Calculated properties

Formula  Symmetry  Method  Result
HfTiCl6  P-31c  r²SCAN+U+rVV10  largest sphere-integrated spin magnetic moment 1.52 μ_B
AcFePoO6  P-31c  r²SCAN+U  largest sphere-integrated spin magnetic moment 4.02 μ_B
trigonal Ta2NiS4  P-3m1, #164  r²SCAN+rVV10  largest sphere-integrated spin magnetic moment 0.88 μ_B
rhombohedral Y2CoNi3  R-3m, #166  r2SCAN  largest sphere-integrated spin magnetic moment 1.42 μ_B
Na2Mn2O3  P43212  r²SCAN+U  largest sphere-integrated spin magnetic moment 3.89 μ_B; average spin splitting in the highest 1 eV of occupied states 0.059 eV; average spin splitting within 1 eV above the conduction band minimum 0.046 eV; energy of the lowest competing magnetic order relative to the lowest altermagnetic order 13 meV per magnetic atom
monoclinic Fe(SO4)2  C2/m, #12  r²SCAN+U+rVV10  largest sphere-integrated spin magnetic moment 3.57 μ_B
tetragonal CoPt12Zn3  P4/mmm, #123  r2SCAN  largest sphere-integrated spin magnetic moment 2.34 μ_B
triclinic Tl2Cu3(SeO3)6  P-1, #2  r2SCAN  largest sphere-integrated spin magnetic moment 0.67 μ_B